DFT results

| Compound | Symmetry | System | Theory | Result |
|---|---|---|---|---|
| TaTiC | No. 156 | neutral vacant carbon site, 27-atom cell | LDA | electronic DOS in a window of about ±0.4 eV centered on the Fermi energy 0.765 states/eV per atom |
| VMo3Se8 | No. 187 | neutral vacant molybdenum site (site 1 of 2), 36-atom cell | HSE06 | largest local spin magnetic moment μ_spin 1.256 μB |
| CdLi2SiSe4 | No. 121 | - | rMS-RPBEl | calculated band gap E_g 2.1 eV |
| InNiPdY | - | (110) film, about 9 Å thick, with Pb for the outermost In | HSE06 | work function φ 3.3 eV |
| Ga5Ir6Hf | No. 71 | neutral iridium on the gallium site (next to 4 Ga, 2 Hf and 8 Ir), 24-atom cell, from the pure elements | PET-OMat-S (machine-learned potential) | defect formation energy 2.2 eV |
| RhPd3Y2Ge4 | No. 115 | - | PBEsol | electronic DOS in a window of about ±0.4 eV centered on the Fermi energy 0.480 states/eV per atom |
| magnesium selenite(100) slab | No. 62 | 8.8 Å film | TASK | E_vac − E_CBM 2.3 eV |
| Al3Ir | No. 194 | arsenic substitutional on iridium, 5.56% As | MS-PBEl | electronic DOS in a window of about ±0.4 eV centered on the Fermi energy 0.210 states/eV per atom |